r²SCAN + Boltzmann transport run on Sn4Ni3 (C2/m) (remark: this method missed its lab check) finished: phonon-limited resistivity at 673 K, xx component, along a = 48.0 μΩ·cm, ρ_yy at 673 K (phonon-limited, along b) = 21.8 μΩ·cm, electron–phonon-limited resistivity ρ_zz(673 K) = 39.6 μΩ·cm, phonon-limited ρ_xz at T = 673 K = 14.3 μΩ·cm, average electrical resistivity over crystal directions at 673 K, phonon scattering only = 30.7 μΩ·cm